Ga₃Al₂As₃Bi₂ (space group R3m) | MACE-MPA-0 (machine-learned potential) | bulk modulus 47 GPa
ordered Mg₀.₅Cd₀.₅Te (space group P4̄m2) | PBE | energy relative to the R3m phase 0.48 meV/atom
Mg₅Cd₂O₇ (space group I4/mmm) | PBE | average electron effective mass 0.26 mₑ
Ba₂Hf₂Bi₃Br₃ (space group P6̄m2) | PET-OMat-S (machine-learned potential) | volume per atom 34.1 Å³ per atom
ordered Hf₀.₇₅Ti₀.₂₅C (space group P4/mmm) | PET-MAD-S 1.6 (machine-learned potential) (remark: without LO-TO splitting) | ω_max(Γ) 693 cm^-1
MgZn7O8 (space group P3m1), -3% biaxial strain in the (0001) plane | PBEsol | relative change in the (0001) interplanar spacing 2.963 %
VHf₂NbO₈ (space group Cmm2) | PBE (remark: doubtful) | density of states within about 0.4 eV of the Fermi energy 0.305 states/eV per atom | spin polarization around the Fermi energy 96.38 %
LiMgAuSn (space group F-43m) | PBEsol | bulk modulus 70 GPa
CaLa₂ZrO₆ (space group P2₁/c) | SevenNet-0+D3(BJ) (machine-learned potential) | volume per atom 14.5 Å³ per atom
NiFe (space group R-3m) | WC | density of states within about 0.2 eV of the Fermi energy 0.917 states/eV per atom | average Fermi velocity 3.466 10⁵ m/s | spin polarization around the Fermi energy -54.70 % | maximum atom-resolved spin moment 2.467 Bohr magnetons; vs expt.: Fe0.5Ni0.5 (alloy, Fm-3m): ordered moment = 2.54 μB (single crystal, for Fe, 300 K, disordered, neutron scattering)
ordered CsPbCl₁.₅Br₁.₅ (space group Cm) | PET-OMAD-S+D3(BJ) (machine-learned potential) | volume per atom 36.8 Å³ per atom
WSe₃ (space group Cmcm) | PBEsol | density of states within about 0.2 eV of the Fermi energy 0.488 states/eV per atom